Calculated properties

monoclinic Be2Cd2SnPb3As8 in C2, no. 5 / PET-OMAD-S (machine-learned potential) / incompressibility 53 GPa
V2MoAu in P4/nmm, (101) surface, 9.0 Å film / BEEF-vdW / WF 4.39 eV